Calculated properties

compound	symmetry	case	theory	work function [eV]
Nb3W	Fm-3m	(210) surface	r²SCAN	3.97
rhombohedral Cu2GaO4(11-20) slab	R-3m	-	r²SCAN	6.03
V3W	R-3m	(40-41) surface	GGA-PBEsol	3.95
monoclinic Sc2WC3(1 0 -1) slab	C2/m	-	r²SCAN	3.98
cubic TmMgS2(1 0 0) slab	Fd-3m	-	r²SCAN	2.15
orthorhombic MgMnB4(0 1 0) slab	Cmmm	-	r²SCAN	4.72
orthorhombic CoNiPt(1 0 0) slab	Ama2	-	r²SCAN	5.20
hexagonal AlZr3N2(10-12) slab	P63/mmc	-	r²SCAN	3.26
tetragonal Ta2NbB2(2 0 1) slab	P4/mbm	-	r²SCAN	4.34
tetragonal NbO2(1 0 3) slab	I41/amd	-	r²SCAN	2.79
δ-AuSn(11-22) slab	-	-	r²SCAN	4.43
tetragonal LiNiRhSb(1 0 0) slab	P4/nmm	spin-unpolarized	GGA-PBEsol	4.20
half-Heusler MgAuSn	F-43m	(100) surface	r²SCAN	4.28
tetragonal BaIr2P2(0 0 1) slab	I4/mmm	-	r²SCAN	1.64
rutile IrO2(3 1 0) slab	-	-	r²SCAN	5.81
hexagonal ZrPd2Be3(21-32) slab	P6/mmm	-	r2SCAN+rVV10	4.18